First-principles data

Calculations on ordered MnPt5As0.5P0.5 (space group I4/mmm, tetragonal) with r2SCAN yield an element-resolved orbital moment for the most magnetic element of 0.023 Bohr magnetons, a formation energy referenced to the P4/mmm phases of MnPt5P and MnPt5As of 6.752 meV/atom, a Hill-averaged Poisson ratio of 0.344, a longitudinal wave velocity of the polycrystalline aggregate of 4.392 km/s, a S-wave velocity of the polycrystalline material of 2.139 km/s and a θD from the mean sound velocity of 287.1 K.

Calculations on the (100) surface of YIr2P2 (space group P4/nmm) (8.2 Å film) with r2SCAN+D3(BJ)-ATM yield a WF of 4.22 eV.

Calculations on Ti6CSb2 (space group P-62m, hexagonal) with r2SCAN+D3(BJ) yield a DOS within ~0.4 eV of EF of 0.831 states/eV per atom.

With HSE06, we obtain for Ra2SrPo3(10-10) surface (space group P-3m1, trigonal) (4.4 Å film) a CBM depth below vacuum of 3.97 eV.

With PET-OMat-S (machine-learned potential), we obtain for HfMoN2 (space group Pnma) an incompressibility of 295 GPa.

With rVV10, we obtain for germanium incorporated on the bismuth sublattice (Ge(Bi)) (site 2 of 2) in CuBi4Te7 (space group P-3m1, trigonal) (1 in 12) a ΔE_sub of 0.47 eV.

With rMS-RPBEl, we obtain for HfZrVS6 (space group R3, rhombohedral) a net magnetization of 0.11 μB per atom.

Calculations on Cu2HgGeTe2S2 (space group Pmn21) with r2SCAN yield a formation energy referenced to the Pmn21 phases of Cu2HgGeS4 and Cu2HgGeTe4 of 35.98 meV/atom.